At the HSE level, the vacancy–Al complex (v_Zn–Al_Zn) in wurtzite zinc(II) oxide (charge +1, spin 1, about Cs symmetry, nucleus: Zn with 4 O at 1.93 to 2.01 Å, 2.01 Å from the atom with the most spin, mean of 2 alike) (remark: the isotropic part lacks core polarization) shows a smallest-magnitude principal value of the ⁶⁷Zn hyperfine tensor of -6.78 MHz, a principal component of A(⁶⁷Zn) with the second-largest absolute value of -9.80 MHz and a zinc-67 hyperfine interaction along the principal axis of strongest coupling of -10.2 MHz.